{"compound": "rutile titanium dioxide", "system": "Hg_{Ti}, total magnetization (μB): 0 for q = 0, 1 for q = -1, metastable minimum for q = 0", "method": "HISS", "remark": "one charge is never the lowest (negative U); depends on the cell's size; the host also self-traps holes; such barriers missed their lab check, and real ones can be far lower", "classical hole trapping barrier from configuration-coordinate potential energy curves, defect charge -1 before capture [eV]": 0.00, "hole capture barrier from Marcus theory (initial charge state -1) [eV]": 0.00}
{"compound": "β-silicon nitride", "system": "C_{Si}–C_{Si} complex, total magnetization (μB): 0 for q = 0, 1 for q = -1, metastable minimum for q = -1", "method": "hybrid DFT (HSE06)", "remark": "one charge is never the lowest (negative U); the pair isn't bound at some charges; such barriers missed their lab check, and real ones can be far lower", "height of the crossing point above the initial-state minimum in the configuration coordinate diagram, electron capture at q = 0 [eV]": 0.93, "Marcus electron-capture barrier, q = 0 [eV]": 0.29, "classical hole trapping barrier from configuration-coordinate potential energy curves, defect charge -1 before capture [eV]": 1.40, "hole capture barrier from Marcus theory (initial charge state -1) [eV]": 2.20}
{"compound": "carbon", "space_group": "Fd-3m, No. 227", "system": "Ir_{C}, net spin moment: 1 μB for charge 0, 0 μB for charge -1", "method": "HISS", "remark": "from an extrapolated curve; such barriers missed their lab check, and real ones can be far lower", "height of the crossing point above the initial-state minimum in the configuration coordinate diagram, electron capture at q = 0 [eV]": 0.36}
{"compound": "bixbyite In2O3", "space_group": "Ia-3", "system": "Te on O's site, net spin 0 μB at charge +2 and 1 μB at charge +1", "method": "hybrid DFT (HSE06)", "remark": "one charge is never the lowest (negative U); from an extrapolated curve; such barriers missed their lab check, and real ones can be far lower", "height of the crossing point above the initial-state minimum in the configuration coordinate diagram, electron capture at q = +2 [eV]": 0.15, "Marcus electron-capture barrier, q = +2 [eV]": 0.15}
{"compound": "rutile SnO2", "space_group": "P42/mnm", "system": "Ag on Sn's site, net spin 1 μB at charge 0 and 2 μB at charge -1", "method": "DD-r²SCAN", "remark": "such barriers missed their lab check, and real ones can be far lower", "height of the crossing point above the initial-state minimum in the configuration coordinate diagram, electron capture at q = 0 [eV]": 0.40, "Marcus electron-capture barrier, q = 0 [eV]": 0.54, "hole capture barrier from Marcus theory (initial charge state -1) [eV]": 0.21}
{"compound": "tetragonal strontium titanate", "space_group": "I4/mcm, No. 140", "system": "Ag_{Ti}, net spin moment: 2 μB for charge -1, 1 μB for charge -2", "method": "DFT (r2SCAN)", "remark": "the carrier changes its orbital on the way; depends on the cell's size; may include a distortion of the host itself; from an extrapolated curve; such barriers missed their lab check, and real ones can be far lower", "height of the crossing point above the initial-state minimum in the configuration coordinate diagram, electron capture at q = -1 [eV]": 0.01}
{"compound": "wurtzite gallium nitride", "space_group": "P6_3mc, No. 186", "system": "F_{i}–Sc_{Ga} complex, net spin moment: 0 μB for charge +1, 1 μB for charge 0", "method": "HISS", "remark": "the same atoms are lower as another defect; a lower electronic state was found; one charge is never the lowest (negative U); one vibration describes it poorly; such barriers missed their lab check, and real ones can be far lower", "height of the crossing point above the initial-state minimum in the configuration coordinate diagram, electron capture at q = +1 [eV]": 0.14, "classical hole trapping barrier from configuration-coordinate potential energy curves, defect charge 0 before capture [eV]": 0.45}
{"compound": "monoclinic HfO2", "space_group": "P21/c", "system": "S on O's site next to a vacancy of O, on the O site with 3 Hf neighbours at a mean 2.08 Å and the O site with 3 Hf neighbours at a mean 2.08 Å, net spin 1 μB at charge +1 and 0 μB at charge 0, in a metastable form at charge 0", "method": "DFT (r2SCAN)", "remark": "the host also self-traps holes; such barriers missed their lab check, and real ones can be far lower", "classical hole trapping barrier from configuration-coordinate potential energy curves, defect charge 0 before capture [eV]": 2.29}
{"compound": "α-alumina", "system": "v_{O}–Ga_{Al} complex, total magnetization (μB): 0 for q = +2, 1 for q = +1, metastable minimum for q = +1", "method": "HISS", "remark": "one charge is never the lowest (negative U); from an extrapolated curve; such barriers missed their lab check, and real ones can be far lower", "height of the crossing point above the initial-state minimum in the configuration coordinate diagram, electron capture at q = +2 [eV]": 2.39}
{"compound": "rutile GeO2", "space_group": "P42/mnm", "system": "Os on Ge's site, net spin 0 μB at charge +2 and 1 μB at charge +1", "method": "DD-r²SCAN", "remark": "a lower electronic state was found; such barriers missed their lab check, and real ones can be far lower", "classical hole trapping barrier from configuration-coordinate potential energy curves, defect charge +1 before capture [eV]": 0.04, "hole capture barrier from Marcus theory (initial charge state +1) [eV]": 0.03}
{"compound": "sphalerite zinc selenide", "system": "Ti_{Zn}, net spin moment: 1 μB for charge +1, 2 μB for charge 0", "method": "hybrid DFT (HSE06)", "remark": "such barriers missed their lab check, and real ones can be far lower", "height of the crossing point above the initial-state minimum in the configuration coordinate diagram, electron capture at q = +1 [eV]": 0.46, "Marcus electron-capture barrier, q = +1 [eV]": 0.44, "classical hole trapping barrier from configuration-coordinate potential energy curves, defect charge 0 before capture [eV]": 0.98, "hole capture barrier from Marcus theory (initial charge state 0) [eV]": 0.91}
{"compound": "diamond cubic silicon", "space_group": "Fd-3m, No. 227", "system": "Cu_{i}–Ge_{Si} complex, net spin moment: 0 μB for charge +1, 1 μB for charge 0", "method": "DD-r²SCAN", "remark": "from an extrapolated curve; such barriers missed their lab check, and real ones can be far lower", "height of the crossing point above the initial-state minimum in the configuration coordinate diagram, electron capture at q = +1 [eV]": 1.24}
{"compound": "w-aluminum nitride", "system": "v_{Al}–Mg_{Al} complex, total magnetization (μB): 2 for q = +2, 1 for q = +1, metastable minimum for q = +1", "method": "HISS", "remark": "the same atoms are lower as another defect; one charge is never the lowest (negative U); from an extrapolated curve; such barriers missed their lab check, and real ones can be far lower", "classical hole trapping barrier from configuration-coordinate potential energy curves, defect charge +1 before capture [eV]": 0.07, "hole capture barrier from Marcus theory (initial charge state +1) [eV]": 0.06}
{"compound": "monoclinic gallium oxide", "system": "v_{Ga}–S_{O} complex, 4 O around the Ga site (mean 1.84 Å) and 3 Ga around the O site (mean 1.87 Å), M = 1 μ_B for charge +2, 0 μ_B for charge +1, charge +1 in its metastable form", "method": "DD-r²SCAN", "remark": "it has rearranged away from the named sites; one charge is never the lowest (negative U); the same atoms are lower as another defect; from an extrapolated curve; such barriers missed their lab check, and real ones can be far lower", "height of the crossing point above the initial-state minimum in the configuration coordinate diagram, electron capture at q = +2 [eV]": 0.01}
{"compound": "monoclinic zirconia", "space_group": "P2_1/c, No. 14", "system": "N_{i}, net spin moment: 1 μB for charge -2, 0 μB for charge -3", "method": "DD-r²SCAN", "remark": "one charge is never the lowest (negative U); the carrier changes its orbital on the way; the host also self-traps holes; from an extrapolated curve; such barriers missed their lab check, and real ones can be far lower", "classical hole trapping barrier from configuration-coordinate potential energy curves, defect charge -3 before capture [eV]": 0.49}
{"compound": "diamond-cubic Ge", "space_group": "Fd-3m", "system": "B on Ge's site next to N on Ge's site, net spin 2 μB at charge -2 and 1 μB at charge -3", "method": "hybrid DFT (HSE06)", "remark": "one charge is never the lowest (negative U); the spin is unsure; a lower electronic state was found; it has rearranged away from the named sites; the pair isn't bound at some charges; from an extrapolated curve; such barriers missed their lab check, and real ones can be far lower", "height of the crossing point above the initial-state minimum in the configuration coordinate diagram, electron capture at q = -2 [eV]": 0.00, "classical hole trapping barrier from configuration-coordinate potential energy curves, defect charge -3 before capture [eV]": 0.30}
{"compound": "4H-silicon carbide", "system": "H_{i}–Cl_{C} complex, quasi-cubic (k) C site, total magnetic moment 1 μB for q = +1 and 0 μB for q = 0, metastable configuration for q = 0", "method": "DFT (r2SCAN)", "remark": "depends on the cell's size; such barriers missed their lab check, and real ones can be far lower", "height of the crossing point above the initial-state minimum in the configuration coordinate diagram, electron capture at q = +1 [eV]": 0.00, "Marcus electron-capture barrier, q = +1 [eV]": 0.00}
{"compound": "cubic yttrium oxide", "system": "N_{O}, net spin moment: 0 μB for charge +1, 1 μB for charge 0", "method": "DD-r²SCAN", "remark": "one charge is never the lowest (negative U); the spin is unsure; a lower electronic state was found; the carrier changes its orbital on the way; one vibration describes it poorly; from an extrapolated curve; such barriers missed their lab check, and real ones can be far lower", "height of the crossing point above the initial-state minimum in the configuration coordinate diagram, electron capture at q = +1 [eV]": 0.00}
{"compound": "InGaZnO4", "space_group": "P2/m", "system": "Sn on Ga's site next to a vacancy of In, with its cations ordered, on the In site with 6 O neighbours at a mean 2.19 Å, net spin 2 μB at charge 0 and 1 μB at charge -1", "method": "DFT (r2SCAN)", "remark": "one charge is never the lowest (negative U); the same atoms are lower as another defect; from an extrapolated curve; such barriers missed their lab check, and real ones can be far lower", "height of the crossing point above the initial-state minimum in the configuration coordinate diagram, electron capture at q = 0 [eV]": 0.78, "Marcus electron-capture barrier, q = 0 [eV]": 0.94, "classical hole trapping barrier from configuration-coordinate potential energy curves, defect charge -1 before capture [eV]": 0.01, "hole capture barrier from Marcus theory (initial charge state -1) [eV]": 0.02}
{"compound": "zinc-blende GaSb", "space_group": "F-43m", "system": "vacancy of Ga, net spin 1 μB at charge -2 and 0 μB at charge -3", "method": "DD-r²SCAN", "remark": "depends on the cell's size; from an extrapolated curve; such barriers missed their lab check, and real ones can be far lower", "classical hole trapping barrier from configuration-coordinate potential energy curves, defect charge -3 before capture [eV]": 1.13}
{"compound": "HZO", "space_group": "Pc, No. 7", "system": "H_{i}–v_{O} complex, O position, neighbour shell 2 Hf + 1 Zr averaging 2.11 Å, spin moment 0 μB at q = +3, 1 μB at q = +2", "method": "DD-r²SCAN", "remark": "one charge is never the lowest (negative U); the pair isn't bound at some charges; the host also self-traps holes; such barriers missed their lab check, and real ones can be far lower", "classical hole trapping barrier from configuration-coordinate potential energy curves, defect charge +2 before capture [eV]": 2.05, "hole capture barrier from Marcus theory (initial charge state +2) [eV]": 1.65}
{"compound": "cubic gallium arsenide", "system": "H_{i}–Ga_{As} complex, net spin moment: 1 μB for charge 0, 0 μB for charge -1", "method": "DD-r²SCAN", "remark": "such barriers missed their lab check, and real ones can be far lower", "height of the crossing point above the initial-state minimum in the configuration coordinate diagram, electron capture at q = 0 [eV]": 0.32, "Marcus electron-capture barrier, q = 0 [eV]": 0.56, "hole capture barrier from Marcus theory (initial charge state -1) [eV]": 0.08}
{"compound": "wurtzite ZnO", "space_group": "P63mc", "system": "P on O's site, net spin 1 μB at charge 0 and 0 μB at charge -1", "method": "HISS", "remark": "the carrier changes its orbital on the way; such barriers missed their lab check, and real ones can be far lower", "height of the crossing point above the initial-state minimum in the configuration coordinate diagram, electron capture at q = 0 [eV]": 0.04, "Marcus electron-capture barrier, q = 0 [eV]": 0.05, "hole capture barrier from Marcus theory (initial charge state -1) [eV]": 0.84}
{"compound": "disilicon dinitride oxide", "space_group": "Cmc2_1, No. 36", "system": "B_{Si}, net spin moment: 2 μB for charge +1, 1 μB for charge 0", "method": "DD-r²SCAN", "remark": "from an extrapolated curve; such barriers missed their lab check, and real ones can be far lower", "classical hole trapping barrier from configuration-coordinate potential energy curves, defect charge 0 before capture [eV]": 0.00}